DFT results

Calculations on vacancy-assisted iridium migration in TaN (tantalum(III) nitride) in P-6m2, #187 (N sublattice, paired with V_N, rich limits at the elemental references or the onset of spontaneous vacancy formation, other compounds not considered) with RPBE on r2SCAN geometries (remark: the same calculation in r2SCAN missed its lab check; diffusion in real samples may be far faster) yield an activation energy for diffusion including vacancy formation in the tantalum-rich limit of 4.63 eV and an activation energy for diffusion including vacancy formation in the nitrogen-rich limit of 6.52 eV.
Calculations on HCOOH* → HCOO* + H* on Ru(10-15) with 1.2 chd per nm² (1.69 nm² cell, chd: 1,3-cyclohexadiene) with harmonic transition-state theory on r2SCAN+rVV10//rev-vdW-DF2 (remark: the same calculation in rev-vdW-DF2 missed its lab check on clean surfaces' barriers; any barrier to entering the layer is left out) yield a common logarithm of the reaction probability per surface collision from the gas phase at 300 °C, layer blocking not included of 0.0.
Calculations on an O atom (neighbours Ga at 1.87 Å (which has 4 O), Zn at 1.98 Å (4 O), In at 2.14 Å (5 O), Ga at 2.20 Å (5 O); 2.88 Å from the defect) at an O vacancy with one H 2.5 Å away (charge 0; as H on metal; the missing O was bonded to 3 In; the metals nearest to the vacant site are In at 2.1 Å, In at 2.1 Å, In at 2.2 Å, Zn at 2.9 Å and Ga at 3.5 Å) in amorphous InGaZnO4 generated with a cooling rate of 3 K/ps with HSE06 on r2SCAN geometries (remark: not checked against measurements; a learned potential made the glass; it may ionize in a larger cell; this form is never the stable one in HSE06) yield a ¹⁷O isotropic hfcc of -41.9 MHz, a smallest-magnitude ¹⁷O A-tensor principal component of -36.2 MHz, a principal ¹⁷O HFCC (middle in magnitude) of -36.5 MHz and a largest-magnitude ¹⁷O A-tensor principal component of -52.9 MHz.
Calculations on a free-standing (010) slab of polar orthorhombic (Pca21) Hf0.5Zr0.5O2 with 2 cation layers (c as the polar axis, Hf layers alternating with Zr layers, each surface carrying 2 adsorbed H2O per 27 Å²) with r2SCAN+rVV10 (remark: this method missed its lab check) yield a surface energy per unit area (mean of both faces, relative to the crystal and free H2O at 0 K) of -0.13 J/m².